Computed values

With optB86b-vdW, we obtain for C3H3O3N3 (R32) an atomic volume of 10.0 Å³ per atom.
Calculations on ThIn2 (P6/mmm) with DFT-PBE yield a density ρ of 9.39 g/cm3, a decomposition energy (negative if stable) of 79 meV per atom, a cohesive energy of the solid of 3.92 eV atom⁻¹ and a D(EF) of 0.59 per eV per atom.
Calculations on Cs6AgPb8 (R-3) with r2SCAN+rVV10, from the Fermi surface yield a direction-averaged plasma frequency of 1.42 eV.
Calculations on Cu3NbSe4 (I-42m) with DFT-r2SCAN yield a high-frequency dielectric constant of 15.40.
Calculations on SrPbS2 (P4/mmm) with vdW-DF-cx yield a density ρ of 5.65 g/cm3 and a decomposition energy (negative if stable) of -13 meV per atom.
Calculations on Pt2InSb (P-3m1) with DFT-r2SCAN yield a density ρ of 12.70 g/cm3, a decomposition energy (negative if stable) of 25 meV per atom, a cohesive energy of the solid of 4.63 eV atom⁻¹ and a D(EF) of 0.37 per eV per atom.
Calculations on LiBeP (F-43m) with r2SCAN+rVV10 yield an E_f of -0.58 eV atom⁻¹.
Calculations on LiTlI2 (I4/mcm) (temperature: 300) with self-consistent phonons (a learned potential corrected by PBEsol, on DFT's structure as the potential relaxed it when warm) yield a lowest static phonon frequency in the supercell at 300 K from SCPH with a PBEsol-corrected machine-learning potential of 16 cm⁻¹, a static frequency of the softest cell-doubling phonon at 300 K (SCPH, PBEsol-corrected potential) of 18 cm⁻¹, a static SCPH frequency of the lowest Γ-point optical mode at 300 K with a PBEsol-corrected potential of 23 cm⁻¹, a 300 K anharmonicity metric σ computed by SCPH with a machine-learned force field corrected to PBEsol of 0.44, a V_atom (300 K, SCPH, PBEsol-corrected machine-learned force field) of 32.90 Å³ per atom and a phonon free energy Fph (300 K, SCPH, PBEsol-corrected machine-learning force field) of -81.6 meV per atom.